Calculated properties

Task: estimate the GGA-PBEsol result for N substituting for O (site 1 of 3) in SnGa2O4 (Ama2) (1 in 24).
Answer: M_tot per cell 1 μB and largest atomic spin magnetic moment 0.285 μB

Task: estimate the r²SCAN result for a neutral S-site vacancy (V_S) in Mo2SSe2Te (P-6m2, hexagonal) (cell size N_atoms = 36) (remark: doubtful: the moment doesn't fit the electron count, so bands are partly filled on this k-mesh).
Answer: M_tot per cell 2.125 μB and largest atomic spin magnetic moment 0.492 μB

Task: estimate the BEEF-vdW result for substitutional Cu on the Sn site (Cu_Sn) in pyrochlore lanthanum stannate (1/8 substitution).
Answer: M_tot per cell 0.999 μB and largest atomic spin magnetic moment 0.367 μB

Q: What does TASK give for a neutral Ba-site vacancy (V_Ba) (site 2 of 2) in barium dioxide (Cmce, orthorhombic) (cell size N_atoms = 24)?
A: The M_tot per cell is 2 μB and the largest atomic spin magnetic moment is 0.242 μB.

Task: estimate the r2SCAN+D4 result for a neutral N vacancy (site 6 of 7) in Al8N7P (Cm) (32-atom cell).
Answer: M_tot per cell 1 μB and largest atomic spin magnetic moment 0.063 μB

Task: estimate the r2SCAN+D4 result for a neutral Cd-site vacancy (V_Cd) in CsAuCdSe2 (C2/m, monoclinic) (cell size N_atoms = 30) (remark: doubtful: the moment doesn't fit the electron count, so bands are partly filled on this k-mesh).
Answer: M_tot per cell 1.411 μB and largest atomic spin magnetic moment 0.216 μB

Task: estimate the DFT-LDA result for substitutional Ga on the C site (Ga_C) in copper(I) tetracyanoborate (P-43m, cubic) (1/16 substitution).
Answer: M_tot per cell 1 μB and largest atomic spin magnetic moment 0.331 μB

Task: estimate the GGA-PBEsol result for Cu substituting for Al in FeAl (Pm-3m) (1 in 16) (remark: doubtful).
Answer: M_tot per cell 10.96 μB

Task: estimate the AM05 result for N substituting for O (site 5 of 5) in Zn2In2O5 (R3m) (1 in 20).
Answer: M_tot per cell 1 μB and largest atomic spin magnetic moment 0.552 μB

Q: What does GGA-PBEsol give for a neutral Ge-site vacancy (V_Ge) in AgRhGeS4 (Imma, orthorhombic) (cell size N_atoms = 28) (remark: doubtful: the moment doesn't fit the electron count, so bands are partly filled on this k-mesh)?
A: The M_tot per cell is 0.521 μB and the largest atomic spin magnetic moment is 0.079 μB.

Q: What does r²SCAN give for substitutional vanadium on the Hf site in Ba3Hf2O7 (I4/mmm, tetragonal) (1/4 substitution) (remark: doubtful)?
A: The M_tot per cell is 0.999 μB.

Q: What does r2SCAN+D4 give for substitutional Sb on the Se site (Sb_Se) in Cd3SeTe2 (Cc, monoclinic) (1/6 substitution) (remark: doubtful: the moment doesn't fit the electron count, so bands are partly filled on this k-mesh)?
A: The M_tot per cell is 0.782 μB and the largest atomic spin magnetic moment is 0.187 μB.